Crystal, Symmetry, Case, Functional, Cell length a [angstrom], c lattice constant [angstrom], Average bond length at the dopant site (4 nearest neighbors) [angstrom], Volume change per atom [%]
Ga2AsBi, No. 160, "Te dopant on an As site (Te_As), 1 in 13", LDA, 4.216, 20.75, 2.749, 1.500
GaIn2As2Sb, No. 156, "Te dopant on an As site (Te_As) (next to 4 In), 1 in 8", GGA-PBE, 4.442, 10.85, 2.938, 3.221